Computed values

| compound | case | method | remark | result |
|---|---|---|---|---|
| gaseous NbH(OiPr)2 | name: hydridodiisopropoxoniobium | ωB97M-V//ωB97X-D3(BJ) | not checked against measurements; a ground state's spin is unsure | adiabatic electron affinity 0.18 eV |
| gaseous Ru(CO)3(NCMe) | name: (acetonitrile)tricarbonylruthenium | PBE0-D3(BJ)//ωB97X-D3(BJ) | not checked against measurements; the ion may have a lower form | adiabatic electron affinity (the anion is rearranged) 1.14 eV |
| gaseous N2H | name: diazenyl radical | B2GP-PLYP-D3(BJ)//ωB97X-D3(BJ) | not checked against measurements; the neutral has a lower form; this method's vertical and adiabatic electronic energies are in an impossible order, so at least one is poor | adiabatic electron affinity (the anion is in loosely held pieces) 0.95 eV |
| gaseous Fe(acac) | name: (acetylacetonato)iron | CCSD(T)//ωB97X-D3(BJ) | a ground state's spin is unsure | adiabatic electron affinity 0.60 eV |
| gaseous ZrF4(PH3) | name: tetrafluoro(phosphine)zirconium | B2GP-PLYP-D3(BJ)//ωB97X-D3(BJ) | not checked against measurements | adiabatic electron affinity (the anion is in loosely held pieces) 0.24 eV; anion vertical detachment energy (the anion is in loosely held pieces) 2.01 eV |
| gaseous Fe(CO)4(NCMe) | name: (acetonitrile)tetracarbonyliron | r2SCAN-D4//ωB97X-D3(BJ) | not checked against measurements; the double hybrid and the other functionals disagree; the ion may have a lower form | adiabatic electron affinity (the anion is in loosely held pieces) 1.88 eV |
| gaseous AlMe2(AsH3) | name: (arsine)dimethylaluminium | ωB97M-V//ωB97X-D3(BJ) | not checked against measurements | adiabatic electron affinity (the anion is in loosely held pieces) 0.83 eV; anion vertical detachment energy (the anion is in loosely held pieces) 1.29 eV |
| gaseous Mg(EtCp)(NH2) | name: amido(ethylcyclopentadienyl)magnesium | PBE0-D3(BJ)//ωB97X-D3(BJ) | not checked against measurements; the ion is at best metastable | adiabatic electron affinity 0.05 eV; anion vertical detachment energy 0.63 eV |
| gaseous Zr(OMe)4(SMe2) | name: (dimethyl sulfide)tetramethoxozirconium | r2SCAN-D4//ωB97X-D3(BJ) | not checked against measurements; more diffuse functions might bind the anion more; the ion is at best metastable | adiabatic electron affinity -0.37 eV; anion vertical detachment energy 0.34 eV |
| gaseous WOCl3(py) | name: trichlorooxo(pyridine)tungsten | ωB97M-V//ωB97X-D3(BJ) | not checked against measurements | adiabatic electron affinity 1.86 eV |
| gaseous Mo(MeCp) | name: (methylcyclopentadienyl)molybdenum | PBE0-D3(BJ)//ωB97X-D3(BJ) | - | adiabatic electron affinity 0.95 eV |
| gaseous SiF3(NEt2) | name: (diethylamino)trifluorosilane | CCSD(T)//ωB97X-D3(BJ) | not checked against measurements; the ion is at best metastable; a dipole-bound anion wouldn't show in this basis | adiabatic electron affinity -0.89 eV |
| gaseous TaOBr | name: bromooxotantalum | PBE0-D3(BJ)//ωB97X-D3(BJ) | not checked against measurements; a ground state's spin is unsure; lacks much of the ion's spin-orbit lowering | adiabatic electron affinity 1.75 eV |
| gaseous Cr(CO)3 | name: tricarbonylchromium | B2GP-PLYP-D3(BJ)//ωB97X-D3(BJ) | this method's mean absolute error is over its lab check's limit; a ground state's spin is unsure | adiabatic electron affinity 1.26 eV |
| gaseous S(NHMe) | name: (methylamido)sulfur | ωB97M-V//ωB97X-D3(BJ) | not checked against measurements | adiabatic electron affinity 1.08 eV |
| gaseous Fe(cod) | name: (1,5-cyclooctadiene)iron | ωB97M-V//ωB97X-D3(BJ) | not checked against measurements; spin-contaminated; a ground state's spin is unsure; more diffuse functions might bind the anion more | adiabatic electron affinity 0.08 eV |
| gaseous Ge(OH)(iPr-amd) | name: (N,N'-diisopropylacetamidinato)(hydroxo)germanium | r2SCAN-D4//ωB97X-D3(BJ) | not checked against measurements; the ion is at best metastable; a dipole-bound anion wouldn't show in this basis | adiabatic electron affinity (the anion is rearranged) 0.09 eV |
| gaseous Fe(iPr-amd)2 | name: bis(N,N'-diisopropylacetamidinato)iron | B2GP-PLYP-D3(BJ)//ωB97X-D3(BJ) | not checked against measurements; spin-contaminated; an electronic state is unsure; more diffuse functions might bind the anion more; the ion is at best metastable | adiabatic electron affinity -0.67 eV; anion vertical detachment energy -0.37 eV |
| gaseous RhO3 | name: rhodium trioxide | ωB97M-V//ωB97X-D3(BJ) | the double hybrid and the other functionals disagree; spin-contaminated | adiabatic electron affinity 3.79 eV |